RuAl/HfO2/RuAl capacitor (polar Pca2_1 (001) film, (110) electrodes, short-circuited), 8 cation planes thick, CsCl-type RuAl strained to fit the film, abrupt single-domain model, polarization counted from cubic fluorite, polarized from bottom to top, with one O moved from the film's outermost layer into the electrode at the top interface, one per 79 Å², neutral cell by LDA on r2SCAN+rVV10 geometries (remark: the same calculation in r2SCAN+rVV10 missed its lab check) -> energy to remove that O from the film and insert it into the electrode 2.05 eV
ferroelectric o-phase (Pca21) HfO2 (001) layer between two grounded Mo (110) contacts, 8 cation planes thick, bcc Mo strained to fit the film, abrupt single-domain model, polarization counted from cubic fluorite, polarized from bottom to top, with one O moved from the film's outermost layer into the electrode at the bottom interface, one per 79 Å², neutral cell by PBEsol with a finer k-mesh on r2SCAN+rVV10 geometries (remark: the same calculation in r2SCAN+rVV10 missed its lab check) -> energy to remove that O from the film and insert it into the electrode 2.70 eV